Calculated properties

centrosymmetric orthorhombic (Pbcn) HfO$_{2}$ with Mg dopants on 3.12% of the metal sites and dopant-compensating vacancies on 1.56% of the O sites, epitaxially strained to the (001) plane of the polar phase at -3% biaxial strain, in its own lowest-energy orientation, single Hf$_{31}$MgO$_{63}$ SQS by HSE06 on r²SCAN+rVV10 geometries (remark: not checked against measurements) => energy relative to the polar Pca21 film -59.1 meV per formula unit